When an O atom (bonded to 2 In and 1 Zn; 3.29 Å from the defect) at interstitial H (charge -1; as a hydroxyl; nearest metals Zn at 2.5 Å, In at 2.5 Å, In at 2.6 Å, Zn at 2.6 Å and In at 3.6 Å) in amorphous InGaZnO4 of low density (5.24 g/cm³) is calculated with r2SCAN meta-GGA (remark: not checked against measurements; a learned potential made the glass; metals trap two of the electrons, and in HSE06 such forms are almost never as stable as charge +1; includes a lasting rearrangement of the glass; without the cell's charged background, about 0.2 eV higher per unit of positive charge; with the core hole its sign may differ), the initial-state O 1s core-level shift (CLS) from the mean O binding energy in the defect-free film is -0.13 eV and the initial-state oxygen 1s core-electron binding energy minus that of the same atom without the defect is 0.10 eV.